Simulation summary

1. Si5C3Ge2 (I-4m2), +0.8% biaxial strain in the (001) plane: AM05 DOS within ~0.2 eV of EF 0.146 states/eV per atom
2. rhombohedral lanthanum lutetium oxide (R-3, No. 148): PET-OMat-S+D3(BJ) (machine-learned potential) volume per atom 15 Å3/atom
3. Sc3Bi2Se (C2/m): WC DOS within ~0.4 eV of EF 0.468 states/eV per atom
4. VS2 (R3m), -1.2% uniaxial strain along [1-100]: r²SCAN+D3(BJ) average transverse strain 0.268 %
5. tetragonal CuIn3N2S2 (P-4m2, No. 115): HSE12s calculated direct gap Eg,dir 0.177 eV, arithmetic mean of the Voigt and Reuss shear moduli 38.95 GPa, isotropic Young's modulus in the Voigt–Reuss–Hill (VRH) scheme 103.5 GPa, C11 173.7 GPa, C12 50.34 GPa, C13 84.83 GPa
6. orthorhombic Cu2ZnSnSe2Te2 (Fmm2, No. 42): DFT (LDA) formation energy per atom -0.1 eV per atom
7. orthorhombic MgHgBeS3 (Imm2, No. 44), biaxially strained by -1.5% in the (001) plane: DFT-r2SCAN calculated direct gap Eg,dir 1.967 eV
8. tetragonal FeAu2Cu (P4/mmm, No. 123): PET-OMat-S (machine-learned potential) volume per atom 15 Å3/atom
9. tetragonal Fr2GeCl4 (I4/mmm, No. 139): MS0 volume per atom 35 Å3/atom
10. rhombohedral In3Ga2P4Sb (R3m, No. 160), biaxially strained by -0.8% in the (0001) plane: N12 (remark: without LO-TO splitting) highest phonon wavenumber at q = 0 (without LO–TO splitting) 364 cm^-1
11. monoclinic Mg4Pb2Se5S (C2/m, No. 12): DFT-PBEsol polycrystalline P-wave velocity 4.318 km/s, polycrystalline transverse sound velocity 2.445 km/s, Debye temperature (elastic) 286.9 K
12. orthorhombic Hf6Nb2VIn3 (Cmmm, No. 65): AM05 DOS within ~0.4 eV of EF 0.990 states/eV per atom, spin polarization near EF -9.27 %
13. tetragonal YPtAuAg (I-4m2, No. 119), uniaxial [001] strain of -0.5%: MS-PBEl DOS within ~0.2 eV of EF 0.404 states/eV per atom, average Fermi velocity 5.452 10⁵ m/s, strain energy 0.176 meV/atom, uniaxial stress (+ tensile, − compressive) -0.515 GPa
14. tetragonal Pd5Pt (P4/mmm, No. 123): DFT-PBEsol (remark: without LO-TO splitting) highest phonon wavenumber at q = 0 (without LO–TO splitting) 224 cm^-1
15. hexagonal Sr2Ag2PAs (P-6m2, No. 187), at 1 GPa: DFT-r2SCAN calculated energy band gap 0.4 eV
16. rhombohedral BaCaBiSbO6 (R3, No. 146): DFT-HSE06 calculated direct gap Eg,dir 3.940 eV
17. trigonal WVC (P-3m1, No. 164): r²SCAN+SOC formation energy per atom -0.3 eV per atom
18. hcp elemental gallium: HISS DOS within ~0.2 eV of EF 0.351 states/eV per atom, average Fermi velocity 18.04 10⁵ m/s
19. rhombohedral MgAl2HfO6 (R3, No. 146): DFT-HSE06 calculated direct gap Eg,dir 6.998 eV
20. Y2N (I41/amd): DFT-r2SCAN calculated energy band gap 0.0 eV
21. orthorhombic Sc2InAlN4 (Cmmm, No. 65): DFT (LDA) formation energy per atom -1.5 eV per atom
22. 1T-vanadium(IV) selenide, strained +4.5% in shear between [1-100] and [11-20]: rVV10 DOS within ~0.2 eV of EF 0.558 states/eV per atom, average Fermi velocity 2.683 10⁵ m/s, spin polarization near EF 12.95 %, highest spin moment of any atom 0.852 μB, strain energy 5.613 meV/atom, shear stress 1.916 GPa
23. MgZnSeS (Cc): PET-OMat-S (machine-learned potential) volume per atom 23 Å3/atom
24. rhombohedral YNiGa2 (R-3m, No. 166): r²SCAN+rVV10 ab-plane ρ × λ 10.62 10⁻¹⁶ Ω m², c-axis resistivity scaling figure of merit (ρ0λ) 30.38 10⁻¹⁶ Ω m²
25. SnGe6Si (I-4), +2% biaxial strain in the (001) plane: DFT-r2SCAN (remark: doubtful: the gap is so narrow that the bands may be crossed or inverted) calculated direct gap Eg,dir 0.101 eV
26. tetragonal BeZnGe2N4 (I-4, No. 82): PET-MAD-S 1.6+D3(BJ) (machine-learned potential) wavenumber of the lowest-lying optical phonon at the Brillouin zone centre (negative if imaginary) 207.4 cm^-1
27. ZrTiZn4 (F-43m): PET-OMat-S (machine-learned potential) arithmetic mean of the Voigt and Reuss shear moduli 59.74 GPa, isotropic Young's modulus in the Voigt–Reuss–Hill (VRH) scheme 149.8 GPa, C11 179.1 GPa, C12 62.64 GPa, C44 60.77 GPa, Poisson's ratio (Voigt–Reuss–Hill average) 0.254
28. orthorhombic Ni5Al3 (Cmmm, No. 65), biaxially strained by -1% in the (100) plane: PET-OMat-S (machine-learned potential) (remark: without LO-TO splitting) highest phonon wavenumber at q = 0 (without LO–TO splitting) 396 cm^-1
29. rhombohedral ordered Ga0.5Al0.5N (R3m, No. 160), biaxially strained by +2.4% in the (0001) plane: CHGNet 0.3.0 (machine-learned potential) volume per atom 11 Å3/atom
30. tetragonal BeAg2PbO4 (I-4, No. 82): DFT-PBEsol volume per atom 13 Å3/atom
31. cubic AgCu7 (Fm-3m, No. 225): GFN1-xTB (tight binding) wavenumber of the lowest-lying optical phonon at the Brillouin zone centre (negative if imaginary) 66.47 cm^-1
32. orthorhombic Ga3In2As4Sb (Imm2, No. 44): PET-OMat-S (machine-learned potential) wavenumber of the lowest-lying optical phonon at the Brillouin zone centre (negative if imaginary) 40.02 cm^-1